Simulation summary

| Compound | Symmetry | System | Theory | Remark | Result |
|---|---|---|---|---|---|
| zinc-blende cadmium telluride | F-43m | V<sub>Cd</sub>–V<sub>Cd</sub>, ground-state configuration in each charge state | r2SCAN | the pair may not be bound; not checked against measurements | defect relaxation volume in charge state -3 at E<sub>F</sub> = E<sub>VBM</sub> -52.3 Å^3; defect relaxation volume in charge state -3 at E<sub>F</sub> = E<sub>CBM</sub> -90.6 Å^3; min. slope of formation energy vs. (001) biaxial tensile strain across orientational variants of the defect, q = -3, E<sub>F</sub> = VBM 81 meV/%; maximum dE_f/dε over defect orientations for biaxial tensile strain in the (001) plane, q = -3, E<sub>F</sub> at the VBM 96 meV/%; strain derivative of the defect formation energy for uniaxial stress along [110] (tensile strain positive), charge state -3, E<sub>F</sub> at the VBM, minimum over defect orientations 33 meV/%; formation energy change per unit tensile strain under [110] uniaxial stress, highest value over orientations, q = -3, E<sub>F</sub> at the valence band maximum 64 meV/% |
| monoclinic zirconium dioxide | P2<sub>1</sub>/c | Sc<sub>Zr</sub> center, ground-state configuration in each charge state | DD-r²SCAN | not checked against measurements | defect relaxation volume in charge state -1 at E<sub>F</sub> = E<sub>VBM</sub> 0.7 Å^3; defect relaxation volume in charge state -1 at E<sub>F</sub> = E<sub>CBM</sub> 0.4 Å^3; sensitivity of the defect formation energy to biaxial tensile strain in the (001) plane, charge state -1, electron chemical potential at the VBM -26 meV/%; strain coefficient of the formation energy for uniaxial stress along [100], tension positive, charge state q = -1, E<sub>F</sub> = VBM -42 meV/% |
| 4H-silicon carbide | - | Mg<sub>Si</sub>–Mg<sub>Si</sub>, ground-state configuration in each charge state | r2SCAN | the spin is unsure; not checked against measurements | defect relaxation volume in charge state +1 at E<sub>F</sub> = E<sub>VBM</sub> 14.9 Å^3; defect relaxation volume in charge state +1 at E<sub>F</sub> = E<sub>CBM</sub> 15.2 Å^3; sensitivity of the defect formation energy to biaxial tensile strain in the (001) plane, charge state +1, electron chemical potential at the VBM -404 meV/%; strain derivative of the defect formation energy for uniaxial stress along [100] (tensile strain positive), charge state +1, E<sub>F</sub> at the VBM, minimum over defect orientations -164 meV/%; formation energy change per unit tensile strain under [100] uniaxial stress, highest value over orientations, q = +1, E<sub>F</sub> at the valence band maximum -156 meV/% |
| tetragonal hafnium orthosilicate (HfSiO<sub>4</sub>) | I4<sub>1</sub>/amd | V<sub>Hf</sub>–Ti<sub>Hf</sub>, ground-state configuration in each charge state | HSE06 | not checked against measurements | defect relaxation volume in charge state -2 at E<sub>F</sub> = E<sub>VBM</sub> 1.7 Å^3; defect relaxation volume in charge state -2 at E<sub>F</sub> = E<sub>CBM</sub> -6.2 Å^3; sensitivity of the defect formation energy to biaxial tensile strain in the (001) plane, charge state -2, electron chemical potential at the VBM -5 meV/%; strain derivative of the defect formation energy for uniaxial stress along [100] (tensile strain positive), charge state -2, E<sub>F</sub> at the VBM, minimum over defect orientations -65 meV/%; formation energy change per unit tensile strain under [100] uniaxial stress, highest value over orientations, q = -2, E<sub>F</sub> at the valence band maximum 60 meV/% |
| rhombohedral LAO | - | V<sub>La</sub>–Si<sub>Al</sub>, ground-state configuration in each charge state | HSEsol | rough, as the host's stress is far from linear; not checked against measurements | defect relaxation volume in charge state -1 at E<sub>F</sub> = E<sub>VBM</sub> -6.0 Å^3; defect relaxation volume in charge state -1 at E<sub>F</sub> = E<sub>CBM</sub> -4.3 Å^3 |
| tetragonal germania | - | Sc<sub>Ge</sub> center, ground-state configuration in each charge state | HSEsol | not checked against measurements | defect relaxation volume in charge state -1 at E<sub>F</sub> = E<sub>VBM</sub> 8.7 Å^3; defect relaxation volume in charge state -1 at E<sub>F</sub> = E<sub>CBM</sub> 0.4 Å^3; sensitivity of the defect formation energy to biaxial tensile strain in the (001) plane, charge state -1, electron chemical potential at the VBM -157 meV/%; strain coefficient of the formation energy for uniaxial stress along [100], tension positive, charge state q = -1, E<sub>F</sub> = VBM -41 meV/% |
| A-type lanthana | - | Hf<sub>La</sub>–Hf<sub>La</sub>, ground-state configuration in each charge state | HSE06 | depends on the cell's size; energies and stresses disagree on it; not checked against measurements | defect relaxation volume in charge state -2 at E<sub>F</sub> = E<sub>VBM</sub> 3.4 Å^3; defect relaxation volume in charge state -2 at E<sub>F</sub> = E<sub>CBM</sub> 1.8 Å^3 |
| alpha-quartz SiO2 | P3221 | Sn on Si's site next to interstitial Cu, in its lowest form at each charge | HSEsol | not checked against measurements | defect relaxation volume in charge state +1 at E<sub>F</sub> = E<sub>VBM</sub> 21.5 Å^3; defect relaxation volume in charge state +1 at E<sub>F</sub> = E<sub>CBM</sub> 38.2 Å^3; sensitivity of the defect formation energy to biaxial tensile strain in the (001) plane, charge state +1, electron chemical potential at the VBM -92 meV/%; strain derivative of the defect formation energy for uniaxial stress along [100] (tensile strain positive), charge state +1, E<sub>F</sub> at the VBM, minimum over defect orientations -79 meV/%; formation energy change per unit tensile strain under [100] uniaxial stress, highest value over orientations, q = +1, E<sub>F</sub> at the valence band maximum 3 meV/% |